First-principles data

The (110) surface of RhZn [Pm-3m] (10.5 Å film) was studied in r2SCAN, where its γ<sub>surf</sub> equals 1.90 J m⁻².